PET-MAD-S 1.6 (machine-learned potential) predicts that hafnium disulphide (HfS2) in I4_1/amd, No. 141 has a relative energy vs. the P42/nmc polymorph of -168.5 meV atom⁻¹.
HSE06@PBE predicts that Cd2 Mg1 S3 in P6_3mc, No. 186 (external pressure of 6 GPa) has a computed band-gap energy of 2.80 eV.
DFT (PBEsol) gives InAlO3 in R3c (+0.75% uniaxial strain along [1-100]) a ⟨ε⊥⟩ of -0.222 %.
PW91 gives Cs1 K2 in P6_3/mmc, No. 194 ((0001) biaxial strain, ε = -3%) an electronic density of states near the Fermi level (within about 0.4 eV) of 0.820 states/eV per atom.